compound  space group  system  method  result
orthorhombic Ge₃C  Imm2  -  MS0  mean density of states in a window of roughly ±0.2 eV centred on EF 0.055 states/eV per atom
orthorhombic Zr₈Zn₄InGa₃  Immm  biaxially strained by -1.5% in the (010) plane  r²SCAN  lattice parameter a 6.008 Å; b-axis lattice constant 8.078 Å; unit-cell parameter c 12.31 Å; D_calc 7.313 g/cm³; ⟨dNN⟩ 2.921 Å; minimum distance from Zr to its nearest neighbors 2.900 Å